neutral Cd atom interacting with a neutral W atom in vacuum, lowest-energy state found, zero impact parameter, as a function of c.m. collision energy
functional: scalar-relativistic Hartree-Fock
remark: not checked against measurements
distance of closest approach at 300 eV: 0.974 Å
distance of closest approach at 1000 eV: 0.735 Å
distance of closest approach at 3000 eV: 0.540 Å

SiO2 on Si(111), O vacancy (charge 0; 5.1 Å into the amorphous SiO2 from the interface; nearest its centre are Si at 1.3 Å, Si at 1.4 Å and O at 2.3 Å) in a stack
functional: PBEsol on HSE06 geometries
remark: atoms' shifts narrowly missed their lab check; one small model of the interface
defect-induced initial-state O 1s core-level shift for one atom 3.6 Å from the defect center: 0.08 eV
defect-induced Si 2p core-level binding energy shift (initial-state approximation, single atom at 3.7 Å from the defect centre, lower-valued of 2 groups there): -0.07 eV
initial-state ΔBE(Si 2p) due to the defect (single atom, higher ΔBE of 2 site types 3.7 Å from defect center): 0.01 eV
defect-induced initial-state O 1s core-level shift for one atom 3.9 Å from the defect center: -0.02 eV

gas-phase dissociative ionization e⁻ + Al(allyl)Me2 → Al(allyl)Me + CH3⁺ + 2 e⁻
functional: PBE0-D3(BJ)//ωB97X-D3(BJ)
remark: not checked against measurements
0 K thermochemical threshold energy: 13.20 eV

IrAl (Pm-3m), Mg on Ir's site at the antiphase boundary on (110), with a shift of 1/2[1-11], after sliding sideways from the ideal structure
functional: DFT-r2SCAN
remark: not checked against measurements
E_seg at the site nearest the fault plane, negative for binding: -0.798 eV

monoclinic ZrO2 (P2_1/c, no. 14), O vacancy defect paired with interstitial H (v_O–H_i), charge -2, spin 1/2, on the O site with 4 Zr at a mean 2.21 Å, about C1 symmetry, nucleus: H with 2 Zr at 1.98 to 2.07 Å and 1 O at 2.27 Å, part of the defect, 3.49 Å from the atom with the most spin
functional: r2SCAN on HSE06 geometries
isotropic hyperfine constant a of the ¹H nucleus: 4.69 MHz
¹H anisotropic hyperfine constant b (A∥ = a + 2b): 1.70 MHz
Voronoi spin population of the atom: 0.015 electrons

intermetallic Os2Al3 (I4/mmm, no. 139), V_Os-V_Al divacancy
functional: DFT-PBEsol
remark: the same calculation in r2SCAN missed its lab check on diffusion in compounds; uses lower magnetic states in which it wasn't relaxed
effective energy of formation of the defect at 300 °C, stoichiometric crystal: 3.37 eV

hydrogenated silicon nitride glass (SiN:H, H atomic fraction 20%) represented by Si44N62H26, reaction Si-N + H2S → Si-SH + H-N of one molecule with one Si-N bond, at one 1.79 Å bond picked for a low transition state, for a low product and as typical, with the attacked Si bonded to 1 H and 3 N, and the leaving N to 1 H and 2 Si at angles of 109° and 136° to the bond
functional: r2SCAN+rVV10
remark: not checked against measurements; the glass is a bond-switching model; includes a lasting rearrangement of the glass
E(pre-reaction complex) − E(empty glass) − E(free molecule): -0.02 eV

wurtzite AlN with Er on 25% of the cation sites, stress-free, one quasi-random Al36Er12N48 cell, lowest unconstrained path found for polarization reversal in 48 formula units
functional: DFT (LDA)
remark: not checked against measurements
polarisation switching barrier: 70.8 meV per formula unit

Ru 3-atom cluster on the bare (001) face of tetragonal W2N (β-Mo2N-type), most stable of the structures adsorbed flat
functional: DFT-PBEsol
remark: the surface is metastable, as it has a lower form
r_min(Ru-Ru) within the cluster: 2.61 Å
nearest-neighbor distance to a surface N atom: 1.94 Å
net Bader charge of the cluster: -1.24 e
net Hirshfeld spin moment of the cluster: 0.0 μB
E_adh (vs. isolated cluster at its as-adsorbed geometry, positive if bound): 14.47 eV

NiSi(010) slab with one Ru atom substituted at the Ni site 1.6 Å below its Ni/Si-terminated surface, b < a < c setting
functional: r2SCAN+rVV10 on rescaled rev-vdW-DF2 geometries
remark: the same calculation in rev-vdW-DF2 missed its lab check on pure metals
ΔE for host + Ru(s) → host with Ru replacing one Ni + Ni(s, ferromagnetic): 0.03 eV
energy change on moving the impurity to this site from an equivalent site 5.0 Å below the surface: -0.02 eV

the aqueous oxidation of the Si-Si bond of SiH2(SiH3)-SiH3 (a cluster model of silicon) by Cl2, 3 further explicit waters, etchant at 1 mol/L, one-step oxidation
functional: ωB97M-V/SMD//B3LYP-D4
remark: this method missed its lab check
ΔG‡ component at 25 °C from the electronic energy in vacuum: 45.3 kJ mol⁻¹
continuum solvation contribution to the Gibbs energy of activation at 25 °C: 1.2 kJ mol⁻¹
zero-point component ΔE_ZPE of the Gibbs activation energy at 25 °C: 5.6 kJ mol⁻¹
thermal enthalpy correction to ΔG‡ (excluding ZPE) at 25 °C: 1.8 kJ mol⁻¹
−TΔS‡ at 25 °C: 47.7 kJ mol⁻¹

the Σ35 (513)[11-2] symmetric tilt grain boundary in rock-salt HfN
functional: DFT-r2SCAN
d_min(Hf-Hf): 3.04 Å
min. Hf-N interatomic distance, d_min: 2.06 Å
d_min(N-N): 2.64 Å

amorphous Ga-Zn oxide (Ga:Zn = 2:1), O atom (bonded to 3 Zn; 2.01 Å from the defect) at interstitial H (charge +1; as a hydroxyl; nearest metals Ga at 2.4 Å, Ga at 2.5 Å, Zn at 2.8 Å, Zn at 2.9 Å and Zn at 3.3 Å)
functional: DFT-r2SCAN
remark: not checked against measurements; a learned potential made the glass; includes a lasting rearrangement of the glass; without the cell's charged background, about 0.2 eV higher per unit of positive charge; with the core hole its sign may differ
initial-state oxygen 1s core-electron binding energy minus its mean value in the film without defects: -0.69 eV
initial-state O 1s core-level binding energy shift relative to the same atom in the defect-free structure: 0.54 eV

Rh (Fm-3m, no. 225), under [111] uniaxial compressive stress
functional: DFT-PBEsol
compressive Cauchy stress at a compressive strain of 0.8%: 4.25 GPa
compressive Cauchy stress at a compressive strain of 2%: 11.0 GPa
compressive Cauchy stress at a compressive strain of 4%: 23.2 GPa
compressive Cauchy stress at a compressive strain of 6%: 36.4 GPa
compressive Cauchy stress at a compressive strain of 8%: 49.7 GPa
compressive Cauchy stress at a compressive strain of 10%: 62.5 GPa

gaseous In(NMe2)2, name: bis(dimethylamido)indium
functional: ωB97M-V//ωB97X-D3(BJ)
remark: spin-contaminated
contribution of nitrogen 2p atomic orbitals to the molecular orbital that loses an electron on vertical ionization: 47 %
contribution of indium 5s atomic orbitals to the molecular orbital that loses an electron on vertical ionization: 21 %
contribution of indium 5p atomic orbitals to the molecular orbital that loses an electron on vertical ionization: 15 %
contribution of hydrogen 1s atomic orbitals to the molecular orbital that loses an electron on vertical ionization: 10 %
rms radius of the hole orbital for vertical ionization: 2.1 Å

gas-phase ion-pair formation e⁻ + SnMe3Br → SnMe3⁺ + Br⁻ + e⁻
functional: r2SCAN-D4//ωB97X-D3(BJ)
remark: not checked against measurements
0 K thermochemical threshold energy: 6.76 eV

aqueous conversion of [Hg(C6H5N3)(OH)(H2O)2]⁺ (distorted seesaw, singlet, ligand bound by 1 ring N, protonated at ring N) to [Hg(C6H5N3)(OH)(H2O)]⁺ (T-shaped, singlet, ligand bound by 1 ring N, protonated at ring N), balanced by liquid water; ligand, in any protonation state: benzotriazole
functional: ωB97M-V/SMD//B3LYP-D4 with no outer waters
remark: not checked against measurements
standard free energy change ΔG° at 25 °C: -3.8 kJ mol⁻¹

alpha-Al2O3 (R-3c), interstitial H next to interstitial O, charge 0, spin 1/2, about C1 symmetry, nucleus: Al with 6 O at 1.80 to 2.24 Å, 1.8 Å from the atom with the most spin
functional: PBEsol on HSE06 geometries
remark: this charge is never the stable one; the isotropic part lacks core polarization
isotropic hyperfine parameter a for ²⁷Al: -11.1 MHz
axial hyperfine coupling constant b of ²⁷Al with A∥ = a + 2b: 1.22 MHz

diamond (C), F on a lattice site (FC), net magnetization 2 μB (q = -1), 1 μB (q = -2)
functional: HISS
configuration-coordinate difference ΔQ between the q = -1 and q = -2 equilibrium geometries: 0.74 amu^½ Å
largest shift in atomic position between the relaxed -1 and -2 charge states: 0.15 Å

reaction of NH2* with O* to form NH* and OH* on Si-terminated C49-TiSi2(021) (cell with a < c < b)
functional: RPBE//rev-vdW-DF2
reaction barrier referenced to the separately adsorbed reactants: 0.81 eV

amorphous InGaZnO4 generated with a cooling rate of 270 K/ps, O atom (bonded to 1 In and 3 Zn at 1.89 to 2.23 Å), defect-free, melt-quenched sample 1
functional: DFT-r2SCAN
remark: such values missed their lab check; a learned potential made the glass
NQCC C_Q for ¹⁷O: 2.11 MHz
asymmetry parameter η of the electric field gradient tensor: 0.49

bare Ru(0001), C atom (in C4H10NSi; bonded to 2 H, N and C; one of 2 alike) of reacted SiH3(NEt2) (split into C4H10NSi (on Ru) and 3 × H (on Ru)), coverage 0.99 per nm²
functional: r2SCAN ΔSCF on r2SCAN+rVV10 geometries
remark: not checked against measurements; other products may be lower
core-level C 1s binding-energy shift (relative to C bonded to 2 H, N and C in gaseous SiH3(NEt2), after adding the adsorbate-free surface's work function): -0.97 eV
initial-state part of the C 1s shift (relative to C bonded to 2 H, N and C in gaseous SiH3(NEt2), after adding the adsorbate-free surface's work function): 1.42 eV
final-state (screening) part of the C 1s shift (relative to C bonded to 2 H, N and C in gaseous SiH3(NEt2), after adding the adsorbate-free surface's work function): -2.39 eV

gaseous GeF4(SMe2), name: (dimethyl sulfide)tetrafluorogermanium
functional: ωB97M-V//ωB97X-D3(BJ)
remark: not checked against measurements
vertical ionization energy: 10.55 eV
adiabatic ionisation energy (cation relaxes to weakly associated fragments): 8.85 eV
adiabatic electron affinity EA_ad (anion fragments into a weakly bound complex): 1.38 eV
E(neutral) − E(anion) at the optimised anion geometry (weakly bound fragments): 4.03 eV

SiCl2CH3 adsorbate on Si-terminated RhSi(011) with the MnP structure (lattice axes b < a < c)
functional: RPBE//rev-vdW-DF2
remark: the same calculation in rev-vdW-DF2 missed its lab check; some starts fell apart, so it may be short-lived
formation energy ΔEf with respect to gaseous CH4, SiH4, HCl and H2: -1.36 eV

a shorted capacitor of tetragonal (P4mm) PbTiO3 (001) between Ni-ended NiAl(001) electrodes, 17 cation planes thick, ending in TiO2, CsCl-type NiAl strained to fit the film, abrupt single-domain model, planes counted from the interface that the polarization points away from
functional: r2SCAN+rVV10
remark: not checked against measurements
LDOS at EF (cation plane 7): 2.1e-05 per eV per cation
LDOS at EF (cation plane 8): 7.3e-05 per eV per cation
LDOS at EF (cation plane 9): 0.0018 per eV per cation
LDOS at EF (cation plane 10): 0.00067 per eV per cation
LDOS at EF (cation plane 11): 0.066 per eV per cation
LDOS at EF (cation plane 12): 0.0027 per eV per cation

[Ce(SO4)(H2O)7]⁺ dissolved in water, dodecahedral, doublet, ligand bound by 1 sulfuryl O; ligand, in any protonation state: sulfate
functional: ωB97M-V/SMD//B3LYP-D4 with 12 explicit outer waters
combined IAO charge of all outer-sphere H2O molecules: 0.34 e

gas-phase dissociative electron attachment e⁻ + BMe(OEt) → B(OEt) + CH3⁻
functional: CCSD(T)//ωB97X-D3(BJ)
remark: not checked against measurements
0 K thermochemical threshold energy: 2.23 eV

low-k organosilicate glass (SiCOH) with a 1:1 CH3:Si ratio (Si22C22O33H66 supercell), one HCl molecule, bottleneck geometry for a single cell: centre to nearest atom of the empty glass 1.46 Å, shortest guest–glass separation H···H 2.29 Å
functional: r2SCAN+rVV10
remark: not checked against measurements; the glass is a bond-switching model; the top is approximate, as no saddle converged
ETS − E_gas for permeation (TS: highest point of the easiest path through the glass, gas: free-gas reference state): 0.03 eV
diffusion activation energy ED (maximum along the most favourable pathway through the glass, measured from the most stable site): 0.45 eV
zero-point energy correction to the permeation barrier: 0.04 eV

amorphous SiOCN network in which 11% of the atoms are hydrogen (simulation cell Si40O40N18C10H14), reaction Si-C + H2 → Si-H + H-C of one molecule with one Si-C bond, one typical site, d(Si–C) = 1.84 Å, ∠Si–C–X = 106°, 113° and 114° to this bond, attacked Si coordination 1 O + 2 N + 1 C, leaving C coordination 2 H + 2 Si
functional: r2SCAN+rVV10
remark: this method missed its lab check on reaction energies; the glass is a bond-switching model
ΔG of reaction at 25 °C, 1 bar per gas: 2.27 eV
ΔG of reaction at 400 °C, 1 bar per gas: 2.78 eV
ΔG of reaction at 900 °C, 1 bar per gas: 3.49 eV

adsorbate-free Cu2O(111), ordered monolayer of the amine C10H6F17N (R-NH2 → RNH2*, R = 1H,1H,2H,2H-perfluorodecyl), coverage 2.15 molecules nm⁻², 2 per surface cell
functional: rev-vdW-DF2
remark: a non-stoichiometric surface may be more stable; includes a rearrangement of the surface
number of gauche torsions along the tails, Ng: 0 per cell
avg. no. of bonds to substrate: 1 per molecule
mean bonding distance between nitrogen in the molecule and copper in the surface: 1.94 Å

disordered RuO2 on Ru(0001) with an OH density of 3.8 nm⁻² (ruthenium native-oxide model), reaction O-[C3H9Si]* + MoCl5 → O-MoCl4* + [C3H9Si]Cl at a full inhibitor layer of (dimethylamino)trimethylsilane (bound by SiMe3(NMe2) + H* → SiC3H9* + C2H7N; 2.5 per nm²), less one molecule per cell,, simulation cell cross-section 1.57 nm²
functional: rev-vdW-DF2//r2SCAN+rVV10
remark: not checked against measurements; a surface atom is drawn up, over an unknown barrier; an unconfirmed saddle; its electronic state is in doubt; one patch of a glass that a learned potential made; other bonds change too
ΔE‡ relative to the separated reactants: 0.77 eV
ΔE‡ (from the adsorbed state): 2.32 eV

D019 Ir3Mo
functional: RPBE
remark: not checked against measurements
(ρ₀λ)_a, constant mean free path: 9.75 ×10⁻¹⁶ Ω m²
ρ₀λ product along c (constant mean free path approximation): 8.63 ×10⁻¹⁶ Ω m²
direction-averaged ρ₀λ product (constant mean free path approximation): 9.35 ×10⁻¹⁶ Ω m²